FeHf3 (space group Cmcm, orthorhombic), biaxially strained by +3% in the (001) plane, cell otherwise fixed by CHGNet 0.3.0 (machine-learned potential) (remark: doubtful: it relaxed to a cell whose proportions differ from the given one's by over 8%) => strain energy per atom 19.15 meV/atom, mean in-plane stress σ_∥ (positive = tensile) 5.013 GPa
InKSe2 (space group R-3m, rhombohedral) by PBEsol+D3(BJ) => electron band mass 0.14 m_e
V2MgO5 (space group Cmcm, orthorhombic) by B1WC => computed E_g 2.86 eV
Zn7CdTe8 (space group R3m, rhombohedral) by r2SCAN meta-GGA => calculated density 5.627 g/cm³, average nearest-neighbor distance ⟨d_NN⟩ 2.655 Å, lattice parameter along the a axis 4.356 Å, lattice constant c 85.70 Å, mean Zn-site bond distance (CN = 4) 2.657 Å
ZnNbNO (space group P4/nmm, tetragonal) by BEEF-vdW => atomic volume 11.3 Å³/atom
Cu3Ni2Ru (space group Pm, monoclinic), +2% biaxial strain parallel to (010) by r2SCAN meta-GGA => N(E) within ~0.2 eV of E_F 1.058 states/eV per atom, strain energy per atom 10.71 meV/atom, mean in-plane stress σ_∥ (positive = tensile) 7.146 GPa
Ga2Pu (space group P6/mmm, hexagonal) by rev-vdW-DF2 => net magnetization 1.85 μ_B/atom
Be4KAs3 (space group P4/mmm, tetragonal) by DFT (PBEsol) => calculated density 3.647 g/cm³, average nearest-neighbor distance ⟨d_NN⟩ 2.411 Å, lattice parameter along the a axis 3.742 Å, lattice constant c 9.751 Å, mean K-site bond distance (CN = 20) 3.672 Å